| compound | symmetry | functional | remark | heat of formation [eV atom⁻¹] |
|---|---|---|---|---|
| Mo₂W₃S₁₀ | No. 8 | PET-OMAD-S+D3(BJ) (machine-learned potential) | - | -1.06 |
| CrZrCN | R3m | HSE | not the ground state; doubtful: it includes the strain energy of another functional's geometry | -0.81 |
| Sr₃SeTe₂ | No. 71 | GGA-PBEsol | - | -1.83 |
| CaAl2Se2Te2 | Cccm | r2SCAN+D3(BJ) | doubtful: it includes the strain energy of another functional's geometry | -1.13 |